{"formula": "amorphous In-Ga oxide (In:Ga = 1:2)", "case": "O atom (neighbours Ga at 1.82 Å (which has 4 O), Ga at 1.83 Å (4 O), In at 2.32 Å (5 O); 3.37 Å from the defect) at an O vacancy holding one H (charge +1; as H on metal; the missing O was bonded to 1 In and 2 Ga; nearest metals Ga at 1.9 Å, In at 2.2 Å, Ga at 2.3 Å, Ga at 3.1 Å and Ga at 3.7 Å)", "xc": "r2SCAN ΔSCF", "remark": "not checked against measurements; a learned potential made the glass; without the cell's charged background, about 0.2 eV higher per unit of positive charge", "O 1s core-level binding energy shift relative to the O average in the defect-free film [eV]": 0.11}
{"formula": "H-capped Si(110) with H bonded 1:1 to the top-layer Si atoms", "case": "O atom (in C5H3F6O2; bonded to H and C; donating an H bond to O) of reacted hexafluoroacetylacetone (enol) (turned into C5H3F6O2 (with H from the slab, on Si)), coverage 0.80 × 10¹⁴ cm⁻²", "xc": "r2SCAN ΔSCF on r2SCAN+rVV10 geometries", "remark": "not checked against measurements; other products may be lower", "O 1s BE shift vs. O bound to H and C in Hhfac vapor [eV]": -2.02, "initial-state part of the O 1s shift (relative to O bonded to H and C in gaseous Hhfac) [eV]": -0.86, "final-state (screening) part of the O 1s shift (relative to O bonded to H and C in gaseous Hhfac) [eV]": -1.16}
{"formula": "a-HfO₂/a-In₃GaZn₂O₈ stack", "case": "O atom (bonded to 3 In at 2.16 to 2.39 Å and 1 Hf at 2.19 Å; 4.6 Å from the defect's centre; 1.1 Å into the amorphous In3GaZn2O8 from the interface) at an O vacancy (charge 0; 0.5 Å into the amorphous In3GaZn2O8 from the interface) in a stack", "xc": "HSE06 ΔSCF", "remark": "atoms' shifts narrowly missed their lab check; one small model of the interface", "XPS binding-energy shift of O 1s from the same atom's defect-free value [eV]": 0.08}
{"formula": "indium gallium oxide (amorphous, 1 In per 1 Ga)", "case": "O atom (neighbours Ga at 2.00 Å (which has 6 O), Ga at 2.01 Å (5 O), In at 2.09 Å (4 O), In at 2.36 Å (6 O)), defect-free quenched configuration #6", "xc": "HSE06 ΔSCF on r2SCAN geometries", "remark": "not checked against measurements; a learned potential made the glass", "O 1s core-level binding energy shift relative to the O average in the defect-free film [eV]": -0.01}
{"formula": "a-Al₂O₃/a-InGaZnO₄ stack", "case": "O atom (bonded to 3 Al at 1.76 to 1.89 Å; 2.7 Å from the defect's centre; 2.4 Å into the amorphous Al2O3 from the interface) at an O vacancy (charge +2; 2.0 Å into the amorphous Al2O3 from the interface) in a stack", "xc": "HSE06 ΔSCF", "remark": "atoms' shifts narrowly missed their lab check; one small model of the interface; includes a wider rearrangement of the stack", "core-level shift (CLS) of O 1s from its mean binding energy inside the pristine (defect-free) amorphous Al₂O₃ [eV]": -0.01}
{"formula": "amorphous mixed oxide of indium, gallium and zinc in the atomic proportions 2:1:3", "case": "O atom (neighbours Ga at 1.84 Å (which has 4 O), Zn at 2.00 Å (4 O), In at 2.14 Å (6 O), In at 2.36 Å (6 O)), defect-free quenched configuration #5", "xc": "HSE06 ΔSCF on r2SCAN geometries", "remark": "not checked against measurements; a learned potential made the glass", "O 1s core-level binding energy shift relative to the O average in the defect-free film [eV]": 0.33}
{"formula": "ZrO₂/SiO₂/Si(001)", "case": "O atom (bonded to 2 Si at 1.60 to 1.68 Å with an angle of 146°; 2.5 Å from the defect's centre; at the Si/SiO2 interface at the channel's upper face) at interstitial H (charge +1; 0.9 Å into the Si from the Si/SiO2 interface at the channel's upper face) in a stack", "xc": "HSE06 ΔSCF", "remark": "atoms' shifts narrowly missed their lab check; one small model of the interface", "O 1s core-level shift (CLS) referenced to the mean binding energy within the a-SiO₂ on the channel's upper side in the absence of the defect [eV]": -0.03}
{"formula": "Mo(110), with half a layer of O in threefold hollows (2×1)", "case": "O atom (bonded to C) of intact adsorbed tricarbonyl(1,3-cyclohexadiene)ruthenium, coverage 0.89 per nm²", "xc": "PBEsol ΔSCF on r2SCAN+rVV10 geometries", "remark": "not checked against measurements; a bond of the surface opens", "core-level O 1s binding-energy shift (relative to O bonded to C in gaseous Ru(chd)(CO)3, after adding the adsorbate-free surface's work function) [eV]": -1.29}
{"formula": "HfO₂/SiO₂ on strained Si₀.₇₅Ge₀.₂₅(001) lattice-matched in plane to Si", "case": "O atom (bonded to 2 Si at 1.67 Å with an angle of 158°; 1.3 Å from the defect's centre; 0.4 Å into the Si0.75Ge0.25 from the Si0.75Ge0.25/SiO2 interface at the channel's upper face) at a Si vacancy (charge -1; spin moment 1 μB; 1.7 Å into the Si0.75Ge0.25 from the Si0.75Ge0.25/SiO2 interface at the channel's upper face) in a stack", "xc": "r2SCAN ΔSCF on HSE06 geometries", "remark": "atoms' shifts narrowly missed their lab check; one small model of the interface; the alloy is an ordered stand-in; the mean of any spin-split line; atoms move off their sites; includes this model's interface dipole", "O 1s core-level shift (CLS) referenced to the mean binding energy within the a-SiO₂ on the channel's upper side in the absence of the defect [eV]": -1.42}
{"formula": "sapphire (aluminium oxide)", "case": "pair made of a Ge-for-Al substitution and a Mg-for-Al substitution, charge 0, atom: O with 2 Al at 1.84 to 1.88 Å, 1 Ge at 1.92 Å and 1 Mg at 2.13 Å, 1.9 Å from the defect", "xc": "PBEsol ΔSCF on r2SCAN geometries", "remark": "such values missed their lab check", "O 1s core-level shift relative to the perfect crystal [eV]": 0.00}
{"formula": "amorphous In-Ga oxide (In:Ga = 2:1)", "case": "O atom (neighbours Ga at 1.99 Å (which has 5 O), In at 2.15 Å (5 O), In at 2.19 Å (4 O), In at 2.19 Å (3 O); 2.84 Å from the defect) at an O vacancy holding one H (charge -1; as H on metal; the missing O was bonded to 4 In; nearest metals In at 2.0 Å, In at 2.2 Å, In at 2.4 Å, In at 2.6 Å and Ga at 3.4 Å)", "xc": "LAK ΔSCF on r2SCAN geometries", "remark": "not checked against measurements; a learned potential made the glass; it may ionize in a larger cell; metals trap two of the electrons, and in HSE06 such forms are almost never as stable as charge +1; includes a lasting rearrangement of the glass; without the cell's charged background, about 0.2 eV higher per unit of positive charge", "O 1s core-level binding energy shift relative to the O average in the defect-free film [eV]": 0.08}
{"formula": "gallium zinc oxide (amorphous, 1 Ga per 2 Zn)", "case": "O atom (neighbours Ga at 1.83 Å (which has 4 O), Zn at 1.91 Å (4 O), Zn at 1.95 Å (4 O); 3.77 Å from the defect) at an O vacancy holding one H (charge -1; as H on metal; the missing O was bonded to 4 Zn; nearest metals Zn at 1.8 Å, Zn at 1.8 Å, Zn at 2.0 Å, Zn at 2.2 Å and Ga at 3.1 Å)", "xc": "r2SCAN ΔSCF", "remark": "not checked against measurements; a learned potential made the glass; it may ionize in a larger cell; metals trap two of the electrons, and in HSE06 such forms are almost never as stable as charge +1; without the cell's charged background, about 0.2 eV higher per unit of positive charge", "O 1s core-level binding energy shift relative to the O average in the defect-free film [eV]": -0.66}